Simulation summary

r2SCAN+rVV10 run on aniline adsorbed on hydroxylated bixbyite In2O3(111), with 3.4 bridging OH per nm², non-dissociative adsorption, θ = 0.56 nm⁻² (remark: a bond of the surface opens) finished: length of the shortest adsorbate-to-surface N-In bond = 2.40 angstrom, closest H···O hydrogen-bonding contact, adsorbate N-H as donor = 1.71 angstrom, largest N-H bond length change upon adsorption = 0.042 angstrom, largest C-N bond length change upon adsorption = 0.021 angstrom
a collision-limit estimate on CCSD(T)//PBE0-D3(BJ) run on gas-phase reaction ZnCl2(NMe3) → ZnCl2 + NMe3 (remark: not checked against measurements) finished: log10 of an upper bound on the high-pressure rate constant in s⁻¹ at 200 °C = 4.0, log10 of an upper bound on the high-pressure rate constant in s⁻¹ at 300 °C = 6.3, log10 of an upper bound on the high-pressure rate constant in s⁻¹ at 400 °C = 7.8
r2SCAN meta-GGA run on interstitial Zn solute atom in hydrogen-containing amorphous silicon nitride (SiN:H, 20% H), q = 0, mean over supercells (remark: the glass is a bond-switching model; the guest binds to a flaw of the glass in some cells) finished: Bader charge of Zn at the start of migration = 0.99 e, net spin moment at the initial site of the migration path = 0 μB, nearest-neighbour distance of Zn in the initial state of migration = 1.54 angstrom, strain energy of the glass in the initial state of migration = 5.26 eV
a collision-limit estimate on ωB97M-V//PBE0-D3(BJ) run on the gas-phase reaction Ni(acac)2 → Ni(acac) + acac, acac: acetylacetonato (remark: not checked against measurements; spin-contaminated; a ground state's spin is unsure) finished: log10 of an upper bound on the high-pressure rate constant in s⁻¹ at 200 °C = -18.2, log10 of an upper bound on the high-pressure rate constant in s⁻¹ at 300 °C = -11.2, log10 of an upper bound on the high-pressure rate constant in s⁻¹ at 400 °C = -6.3
PBEsol on r2SCAN geometries run on TiSi2 in No. 70, Pd substituting for Ti (remark: not checked against measurements) finished: Pd impurity formation energy, referenced to bulk Pd and bulk Ti = 1.50 eV
HSE06 hybrid DFT run on a Si dangling bond (backed by two Si and one O) near the interface of HfO2/SiO2 on Si(001), 0.6 Å into the Si from interface 1, the upper (001) face of Si against SiO2, total charge 0, reaction: Si-H + H′2 → Si-H′ + HH′ (remark: one path at one site in one model; this method missed its lab check) finished: reaction energy, ΔE = -0.42 eV
transition-state theory with Eckart tunneling on r2SCAN-D4//ωB97X-D3(BJ) run on the gas-phase ligand exchange MoO2I2 + SiH2Cl2 → MoH(O)2I + SiHCl2I (remark: not checked against measurements) finished: log10 k at 100 °C (high-pressure limit, k in cm³ molecule⁻¹ s⁻¹) = -31.1, log10 k at 200 °C (high-pressure limit, k in cm³ molecule⁻¹ s⁻¹) = -27.8, log10 k at 300 °C (high-pressure limit, k in cm³ molecule⁻¹ s⁻¹) = -25.6, log10 k at 400 °C (high-pressure limit, k in cm³ molecule⁻¹ s⁻¹) = -24.1
transition-state theory on r2SCAN+rVV10 (no better than guessing on published processes) run on bare W(110) vs. amorphous Si3N4 (4.3 nm⁻² NH2, 4.3 nm⁻² NH), initial uptake of Mo(CO)6 after the inhibitor butanal (100 Pa; a full layer wherever it stays), 10 Pa precursor partial pressure (remark: this method missed its lab check on sticking probabilities; first steps on ideal surfaces, not a film's selectivity; one patch of a glass that a learned potential made; the slab has a lower form; this approach missed its lab check on selectivity; uptake on W(110) is rough) finished: log10 of the W(110)/Si3N4 uptake rate ratio at 150 °C = -3.2, log10 of the W(110)/Si3N4 uptake rate ratio at 250 °C = -3.1
r2SCAN ΔSCF on r2SCAN+rVV10 geometries run on hydroxyl-terminated α-Al2O3(0001) at a bridging OH coverage of 15.3 nm⁻², F atom (bonded to Sn; accepting 2 H bonds from O; one of 2 alike) of intact adsorbed SnF4, surface coverage 0.73 nm⁻² (remark: its lab check passed, but had no case like this; at best metastable, as a reacted form is lower; a bond of the surface opens) finished: F 1s XPS binding energy referred to the vacuum level of the surface before adsorption and calibrated to a single measured peak = 688.42 eV
HSE06 on r2SCAN geometries run on amorphous InGaZnO4 (cooled at 270 K/ps), O atom (bonded to 1 Ga and 3 Zn; 2.56 Å from the defect) at an O vacancy (charge +2; the missing O was bonded to 1 In, 1 Ga and 1 Zn; nearest metals Zn at 1.7 Å, In at 2.1 Å, Ga at 2.9 Å, Zn at 3.2 Å and Zn at 3.5 Å) (remark: such values missed their lab check; a learned potential made the glass; includes a lasting rearrangement of the glass) finished: ¹⁷O quadrupole coupling constant (C_Q) = 1.46 MHz
scalar-relativistic r2SCAN run on pair of neutral Y and Nb atoms in vacuum, lowest-energy electronic solution found finished: energy of the next electron configuration found above the lowest at 1.6 Å separation = 0.56 eV, energy of the next electron configuration found above the lowest at 1.8 Å separation = 0.54 eV, energy of the next electron configuration found above the lowest at 2 Å separation = 0.17 eV, energy of the next electron configuration found above the lowest at 2.2 Å separation = 0.15 eV
r2SCAN meta-GGA run on C at the Σ3 (112)[1-10] symmetric tilt grain boundary (coherent twin) in bcc Mo, interstitial, 8.22 solute atoms per nm² finished: minimum C–Mo separation = 2.06 angstrom, carbon solute charge by Bader partitioning = -1.50 e, grain boundary expansion relative to the clean boundary, measured along the boundary normal = 0.41 angstrom